CdSe (cadmium selenide) [#186], intrinsic I_2 fault on the (0001) plane, repeated every 50 Å | HSE06 on r2SCAN geometries | computed band gap reduction: 0.014 eV | ΔE_VBM (E_VBM minus that of the perfect crystal): 0.002 eV | ΔE_c relative to the perfect crystal (positive = higher in energy): -0.012 eV | computed band gap of the unfaulted crystal: 1.547 eV
LiF in its bulk form [Fm-3m], etch reaction LiF(s) + PMe3(g) → LiF(PMe3)(g) | r2SCAN+rVV10 | overall reaction energy per atom removed: 2.34 eV
substitutional B at a site 1.4 Å below the Mo(100) surface | rev-vdW-DF2 (remark: a whole plane shifted sideways, so it may depend on the slab's size) | B height above the topmost atoms of the clean surface: -2.09 Å | off-center displacement of B: 0.71 Å | r(B–nearest Mo): 2.23 Å | net Bader charge of B: -0.77 e | largest atomic displacement in the host lattice: 1.11 Å
Au on graphene (one adsorbed atom), unreacted with the surface | r2SCAN+rVV10 (remark: this method missed its lab check) | single-atom adsorption strength relative to the gas-phase atom (higher = more strongly bound): 0.50 eV
the reaction CH3CH(CH)NC(CH3)NCH(CH2)CH3* → CH3CH(CH)NC(CH3)NCH(CH)CH3* + H* on Co(0001) | rev-vdW-DF2 | C–H distance in the transition state, breaking bond: 1.68 Å | ν_imag of the transition state (magnitude, slab frozen): 836 1/cm | net Bader charge on the adsorbate in the activated complex: -1.23 e | ZPVE correction to the forward barrier height: -0.14 eV
bixbyite In2O3 [Ia-3], Na on In's site, charge -1, spin 1/2, on the In site with 6 O at a mean 2.18 Å, about C1 symmetry, nucleus: In with 6 O at 2.15 to 2.22 Å, 4.54 Å from the atom with the most spin | r2SCAN on HSE06 geometries (remark: this charge is never the stable one; the isotropic part lacks core polarization) | isotropic part of the ¹¹⁵In hyperfine interaction: -41.9 MHz | anisotropic ¹¹⁵In hyperfine interaction constant b (A∥ = a + 2b): 1.45 MHz
amorphous InGaZnO4 of low density (5.53 g/cm³), In atom (bonded to 5 O; 3.37 Å from the defect) at interstitial H (charge +1; as a hydroxyl; nearest metals Zn at 2.4 Å, In at 2.6 Å, In at 2.7 Å, Ga at 2.9 Å and In at 3.4 Å) | DFT (r2SCAN) (remark: not checked against measurements; a learned potential made the glass; includes a lasting rearrangement of the glass; without the cell's charged background, about 0.2 eV higher per unit of positive charge; with the core hole its sign may differ) | initial-state indium 1s core-electron binding energy minus its mean value in the film without defects: 0.10 eV | initial-state In 1s core-level binding energy shift relative to the same atom in the defect-free structure: -0.04 eV
AlN (aluminum nitride), interstitial Ag atom | DFT (r2SCAN) (remark: this charge state isn't settled) | QTAIM charge of the Ag atom with the defect in the +2 charge state: 0.27 e | QTAIM charge of the Ag atom with the defect in the +1 charge state: 0.14 e | QTAIM charge of the Ag atom with the defect in the -1 charge state: -0.98 e
SrAlGe [#187], r2SCAN structure | DFT (r2SCAN) (remark: the lattice has imaginary phonons at 295 K in one or more functionals) | ρλ along the a axis at constant λ: 17.3 ×10⁻¹⁶ Ω m² | ρλ along the c axis at constant λ: 26.7 ×10⁻¹⁶ Ω m² | resistivity-mean free path product ρλ in the constant-λ approximation (from the orientationally averaged conductivity): 19.6 ×10⁻¹⁶ Ω m²
bare TiN(100), reaction [C4H9S]* + Ru(tmm)(CO)3 → [C4H9S]Ru(tmm)(CO)2* + CO (Ru(tmm)(CO)3 = tricarbonyl(trimethylenemethane)ruthenium) at a full inhibitor layer of butanethiol (bound by BuSH → C4H9S* + ½ H2; 5.6 per nm²), less one molecule per cell,, 1.78 nm² cell | r2SCAN+rVV10 (remark: not checked against measurements; from a constrained structure, not a true saddle; the reference layer relaxed to a lower form) | ΔE_TS (vs. separated reactants): 2.78 eV | barrier height measured from the adsorbed state: 3.23 eV
Langmuir–Hinshelwood step SiI* + H* → HI* + Si* on Si-terminated tetragonal WSi2(112) | RPBE//rev-vdW-DF2 (remark: only an estimate, as no saddle converged) | ΔE‡ from the separately adsorbed reactants: 1.50 eV
elementary step Pt(CH3)* → Pt* + CH3* on the Si termination of PtSi(011) (cell with b < a < c) | optB88-vdW//rev-vdW-DF2 (remark: this method puts whole depositions too far uphill) | reaction energy relative to isolated adsorbed species, without coadsorbate interactions: -0.53 eV